Computed values

formula; space group; case; method; remark; result
amorphous InGaZnO4 with a surface OH density of 6.9 nm⁻²; -; "band of the In-O stretch of OH bonded to Al and In (mixed with the skeletal bend at Al bonded to two C and two O; one mode per cell) at the reacting site after the step O-H* + AlMe3 → O-AlMe2* + CH4, A_cell = 1.2 nm²"; DFT (PBEsol); "not checked against measurements; one small patch, and a learned potential made the glass; the product may have lower forms; rough, from few k-points"; infrared intensity (per cell, summed over both in-plane directions) 50 km/mol
GaN; -; antisite N on the Ga sublattice, charge -2, spin 1, about C1 symmetry, nucleus: Ga with 4 N at 1.91 to 1.94 Å, 2.72 Å from the atom with the most spin; PBEsol on HSE06 geometries; "the state is in doubt; the ground state is unsure; the isotropic part lacks core polarization"; "isotropic ⁶⁹Ga hyperfine coupling a 161 MHz; axial ⁶⁹Ga hyperfine coupling b (A∥ = a + 2b) 10.9 MHz"
indium gallium oxide (amorphous, 2 In per 1 Ga); -; "In atom (bonded to 6 O; 2.60 Å from the defect) at interstitial H (charge +1; as a hydroxyl; nearest metals In at 2.5 Å, In at 2.5 Å, In at 2.6 Å, In at 2.9 Å and Ga at 3.0 Å)"; DFT (r2SCAN); "such values missed their lab check, which had only other elements; a learned potential made the glass"; "quadrupole coupling C_Q of ¹¹⁵In 280 MHz; field-gradient asymmetry η 0.64"
silicon-doped Hf0.25Zr0.75O2, antipolar orthorhombic phase (Pbca), dopant concentration 3.12% of cation sites; -; fully relaxed, single Zr24Hf7SiO64 SQS; HSE06 on r2SCAN+rVV10 geometries; not checked against measurements; energy relative to the polar Pca21 phase 6.9 meV per formula unit
cubic diamond (C); -; Mg at a substitutional site neighboring B at a substitutional site, charge -1, C3v symmetry, atom: the defect's B, with 3 C and 1 Mg as neighbours; DFT (r2SCAN); -; "single-atom (Einstein) wavenumber (stiffest axis, with all other atoms held) 1051 cm-1; single-atom (Einstein) wavenumber (middle axis, with all other atoms held) 1030 cm-1; single-atom (Einstein) wavenumber (softest axis, with all other atoms held) 895 cm-1"
reaction Mo(PhEt)2* → Mo(PhEt)* + PhEt* on Mo(321) precovered with 7.8 H per nm²; -; 1.67 nm² cell, PhEt: ethylbenzene; harmonic transition-state theory on RPBE//rev-vdW-DF2; "an adsorbate's ring lies on the surface, and has nearly left its metal; DFT didn't follow the whole path; may be too fast, as any rise to the separated fragments isn't counted"; "log10 of the forward rate constant in s⁻¹ (200 °C) 8.9; log10 of the forward rate constant in s⁻¹ (300 °C) 9.7; log10 of the forward rate constant in s⁻¹ (400 °C) 10.2"
SnZn2O4; P4122; B replacing O, Wyckoff site 8d, coordinated by 2 Zn and 2 Sn at an average distance of 2.11 Å; DD-RSH-CAM; this charge state isn't settled; "distance from the B atom to its nearest neighbour, O (charge +5) 1.37 Å; displacement of the B atom from the lattice site (charge +5) 1.99 Å; distance from the B atom to its nearest neighbour, O (charge +3) 1.35 Å; displacement of the B atom from the lattice site (charge +3) 2.61 Å; distance from the B atom to its nearest neighbour, O (charge +1) 1.37 Å; displacement of the B atom from the lattice site (charge +1) 2.24 Å"
Si(111) with an on-top H monolayer (one per top Si) plus an additional 2.6 HCl per nm²; -; recoil ejection of Cl from the surface, kick along the outward normal to the Cl atom, which has 1 Cl-Si bond to the surface and is outermost, 1.15 nm² cell at 0 K, one trajectory after a recoil of 3.997 eV, the departing fragment being the kicked atoms with any ligands that hung on them, less any that have broken away; r2SCAN molecular dynamics; -; rise of the departing fragment (at 281.07 fs) 3.52 Å
SiH3Cl adsorbed on Ni/Si-terminated NiSi(111) precovered with 1.3 iPr-amd per nm²; -; 1.54 nm² cell, iPr-amd: N,N'-diisopropylacetamidinate; RPBE//rev-vdW-DF2; "the same calculation in rev-vdW-DF2 missed its lab check on clean surfaces; an adsorbed state may be short-lived"; adsorption energy (negative if bound) 0.15 eV
CuCl2(001); -; reaction Cu* + PF3(g) → Cu(PF3)* at a top Cu atom (originally bonded to 4 Cl), 1.67 nm² cell; RPBE//r2SCAN+rVV10; "not checked against measurements; a lower magnetic state may exist; a state may be metastable; its electronic state is in doubt"; reaction energy of the ligand's uptake 0.81 eV
isolated Na adatom on free-standing 1H-phase monolayer MoS2 with one S vacancy in the top surface, strained biaxially by +6% (tensile); -; TS for passing through the sheet; r2SCAN+rVV10; -; "height above the sheet's mid-plane -0.72 Å; Bader charge of Na 0.81 e; Hirshfeld moment of Na 0.03 μB; net spin moment 1 μB; shortest Na-S distance 2.38 Å; shortest Na-Mo distance 2.59 Å"
tetragonal HfO2:Ca,W (P42/nmc, 6.25% Ca and 6.25% W relative to all cations); -; fully relaxed, single Hf28Ca2W2O64 SQS; DFT (r2SCAN); "the same calculation in r2SCAN+rVV10 missed its lab check; the tetragonal cell is distorted, and is tetragonal only on average"; energy relative to the polar Pca21 phase 17.4 meV per formula unit
gaseous CHF2; -; name: difluoromethyl radical; binary-encounter-Bethe (BEB) theory on G0W0 levels//ωB97X-D3(BJ); not checked against measurements; electron energy at the peak of the ionization cross section 108 eV
SiC; P63mc; Be on Si's site at the C core of the basal 30° Shockley partial, 4H polytype, Burgers vector 1/3⟨1-100⟩, line along ⟨11-20⟩, glide plane (0001), core structure: glide set, with its core atoms paired along the line, one defect per 12.3 Å of line; HSE06 on r2SCAN geometries; the same calculation in r2SCAN missed its lab check in Si; "binding energy to the dislocation (positive if they attract, Fermi level 0.46 eV above the valence band) 1.58 eV; binding energy to the dislocation (positive if they attract, Fermi level 2.39 eV above the valence band) 0.14 eV"
amorphous In-Zn oxide (In:Zn = 1:2); -; "Zn atom (bonded to 5 O; to 4 O without the defect; 3.86 Å from the defect) at an O vacancy (charge 0; the missing O was bonded to 2 In and 2 Zn; nearest metals Zn at 1.5 Å, Zn at 1.6 Å, In at 2.3 Å, In at 2.6 Å and Zn at 2.9 Å)"; DFT (r2SCAN); "not checked against measurements; a learned potential made the glass; with the core hole its sign may differ"; "initial-state Zn 1s binding-energy shift (relative to its element's mean in the defect-free film) -0.18 eV; initial-state Zn 1s binding-energy shift (relative to the same atom without the defect) 0.12 eV"
cubic Y2O3; Ia-3; interstitial O neighboring interstitial O, charge +1, spin 1/2, about C1 symmetry, nucleus: O with 4 Y at 2.21 to 2.33 Å, 2.88 Å from the atom with the most spin; PBEsol on HSE06 geometries; -; "isotropic ¹⁷O hyperfine coupling a -3.00 MHz; axial ¹⁷O hyperfine coupling b (A∥ = a + 2b) -5.17 MHz; quadrupole coupling eQVzz/h of ¹⁷O -0.96 MHz; net spin on the atom (in its Voronoi cell) 0.032 electrons"
m-HfO2; -; Lu replacing Hf neighboring Lu replacing Hf, total magnetic moment 1 μB for q = -1 and 0 μB for q = -2, metastable configuration at q = -2; hybrid DFT (HSE06); "one charge is never the lowest (negative U); the pair isn't bound at some charges; such values missed their lab check"; "effective phonon energy (charge -1, along the -1/-2 configuration coordinate) 25 meV; relaxation energy (charge -2, from the geometry of charge -1) 1.26 eV; Huang Rhys factor (charge -2, from the geometry of charge -1) 39; effective phonon energy (charge -2, along the -1/-2 configuration coordinate) 28 meV; emission width at 0 K (electron capture at charge -1) 0.53 eV"
thermal ALD of Ti5Si3 on Si/Ti-terminated Ti5Si3(0001) from TiCpCl3, then SiH3Cl; -; doses: 10 Pa for 2 s then 100 Pa for 10 s, with 5 s purges; a mean-field microkinetic model on rev-vdW-DF2 (worse than guessing on published processes); "this model missed its lab check; the model has no sink for the precursor's carbon, so any that stays limits growth; no growth of Ti5Si3; that may be false, as this functional puts deposition too far uphill"; "net Si growth per cycle (100 °C) 0.00 atoms/nm²; net Ti growth per cycle (100 °C) 0.00 atoms/nm²"
α-cristobalite SiO2(101) with 4.9 single silanols per nm²; -; "C atom (in C5HCuF6O2; bonded to O and 2 C; one of 2 alike) of the adsorbed product of the step O-H* + Cu(hfac)2 → O-Cu(hfac)* + Hhfac, coverage 0.61 per nm²"; r2SCAN on r2SCAN+rVV10 geometries; "the product may have lower forms; less sure, as electrons probably drifted into a level that the hole pulls down"; "Bader charge of C (with the core hole, counting its charge) -0.25 e; adsorbate's gain of Bader electrons with the core hole (which overstates the charge transfer) 0.27"
gas-phase dissociative ionization e⁻ + CoCp(chd) → Co(chd)⁺ + Cp + 2 e⁻; -; chd: 1,3-cyclohexadiene; B2GP-PLYP-D3(BJ)//ωB97X-D3(BJ); not checked against measurements; thermochemical threshold energy at 0 K 11.08 eV
elementary step CH3CH2NHCH3* → CH3CHNHCH3* + H* at the Co/Si-terminated (110) surface of CoSi2; -; -; rev-vdW-DF2; this method missed its lab check; "activation barrier from the adsorbed reactant 0.92 eV; energy of the transition state relative to the gas-phase reactant -0.32 eV"
indium gallium oxide (amorphous, 1 In per 1 Ga); -; "H that isn't a hydroxyl's at an O vacancy holding one H (charge 0; with one electron trapped on metals)"; LAK on r2SCAN geometries; "not checked against measurements; a learned potential made the glass; such forms are almost never the stable ones; some sites may ionize in a larger cell; some sites have a separate and much higher structure than the next lower charge's"; "isotropic ¹H hyperfine coupling (mean over 12 sites) 39 MHz; isotropic ¹H hyperfine coupling (lowest of 12 sites) 6.0 MHz; isotropic ¹H hyperfine coupling (highest of 12 sites) 126 MHz; scatter (1σ) of the isotropic ¹H hyperfine coupling (over 12 sites) 42 MHz; isotropic ¹H hyperfine coupling (mean over the 3 sites where it's bonded to 2 In) 48 MHz; isotropic ¹H hyperfine coupling (mean over the 5 sites where it's bonded to 1 In and 1 Ga) 17 MHz"
ordered In0.5Al0.5P; P-4m2; Nb replacing Al; hybrid DFT (HSE06); -; "distance from the Nb atom to its nearest neighbour, P (charge +2) 2.39 Å; displacement of the Nb atom from the lattice site (charge +2) 0.01 Å; distance from the Nb atom to its nearest neighbour, P (charge +1) 2.43 Å; displacement of the Nb atom from the lattice site (charge +1) 0.00 Å; distance from the Nb atom to its nearest neighbour, P (charge 0) 2.47 Å; displacement of the Nb atom from the lattice site (charge 0) 0.01 Å"
Ge; -; Ru at a substitutional site, experimental lattice constants, -1 charge state, S = 1/2, approximate C_3v symmetry; PBEsol on HSE06 geometries; sensitive to the k-mesh; "net spin on all the Ge atoms 0.81 electrons; net spin on all the Ru atoms 0.19 electrons"
β-Si3N4(0001) terminated with 6.0 NH2 and 6.0 NH groups per nm²; -; "reaction N-SiH2(NHtBu)* + H → N-SiH2* + tBuNH2 (ligand's removal by a hydrogen atom; following N-H* + SiH2(NHtBu)2 → N-SiH2(NHtBu)* + tBuNH2; the grafted Si is bonded to one NH of the surface), lateral cell size 1.50 nm²"; HSE06-D3(BJ)//r2SCAN+rVV10 with a ωB97M-V cluster correction; "not checked against measurements; the saddle covers only part of the step"; "activation barrier (from the adsorbed state) 0.52 eV; transition-state energy (relative to the separated reactants) 0.57 eV; reverse barrier (from the adsorbed products) 0.19 eV"
InMe3 adsorbed on bare rutile GeO2(110); -; coverage 0.93 per nm², reacted: split into InC2H6 (on O) and CH3 (on Ge), 1 In-C bond opened; r2SCAN+rVV10; "not checked against measurements; depends on the slab's thickness"; reactive adsorption energy from the gas (negative if exothermic) -3.12 eV
a-In–Ga–Zn–O with cation ratio In:Ga:Zn = 3:1:1; -; "O atom (bonded to 3 In; 2.95 Å from the defect) at an O vacancy (charge 0; the missing O was bonded to 3 In; nearest metals In at 1.7 Å, In at 1.9 Å, In at 2.0 Å, In at 3.6 Å and Zn at 3.7 Å)"; LAK on r2SCAN geometries; "such values missed their lab check; a learned potential made the glass"; quadrupole coupling C_Q of ¹⁷O 3.22 MHz
gas-phase ligand-exchange pathway from SiH(CH3)3 + SiH3N(CH3)2 to SiH(CH3)2(N(CH3)2) + SiH3CH3; -; -; transition-state theory with Eckart tunneling on CCSD(T)//ωB97X-D3(BJ); not checked against measurements; "log10 of the rate constant in cm³ molecule⁻¹ s⁻¹ (100 °C, high-pressure limit) -43.4; log10 of the rate constant in cm³ molecule⁻¹ s⁻¹ (200 °C, high-pressure limit) -37.7; log10 of the rate constant in cm³ molecule⁻¹ s⁻¹ (300 °C, high-pressure limit) -34.0; log10 of the rate constant in cm³ molecule⁻¹ s⁻¹ (400 °C, high-pressure limit) -31.3"
atomic H adsorbed on Al-terminated θ-CuAl2(001) precovered with 1.1 iPr-amd per nm²; -; 1.83 nm² cell, iPr-amd: N,N'-diisopropylacetamidinate; optB88-vdW//rev-vdW-DF2; "the same calculation in rev-vdW-DF2 missed its lab check on clean surfaces; the clean surface's cell may differ in width"; change in adsorption energy from the clean surface (positive if weaker) -0.11 eV
outward diffusion of O at the Si-terminated C49-TiSi2(021) surface; -; axes a < c < b, the most weakly bound atom of an adsorbed layer of 9.8 O atoms/nm² (8 per cell), with the others left on the surface, from its most stable site up to 2.37 Å deep to that on the surface; BEEF-vdW on rescaled rev-vdW-DF2 geometries; "not checked against measurements; the real surface would probably be partly covered by its own adatoms; the layer reconstructs the surface, and other reconstructions may be lower; a whole plane shifted sideways, so it may depend on the slab's size; metastable, as a structure with another adatom moved lies over 1 eV lower; the highest saddle may be that of a move along the surface; not the effective barrier, as the route passes a lower minimum that would trap the atom"; energy of the saddle point relative to the starting site (without zero-point energy) 0.37 eV
EtOH adsorbed on GaAs(110), with one OH on each top Ga and one H on each top As; -; associative (non-dissociative) adsorption at 0.74 nm⁻²; HSE06-D3//r2SCAN+rVV10; "not checked against measurements; the surface is metastable, as it has a lower form"; adsorption energy (negative if bound) -0.83 eV
indium gallium oxide (amorphous, 1 In per 5 Ga); -; O atom (bonded to 3 Ga at 1.90 to 2.10 Å), quenched, defect-free, sample ID 5; HSE06 on r2SCAN geometries; "such values missed their lab check; a learned potential made the glass"; quadrupole coupling C_Q of ¹⁷O -3.45 MHz